DFT results

1. B6H10 [Cmc2_1]: r2SCAN+rVV10 B–H nearest-neighbor distance 1.18 angstrom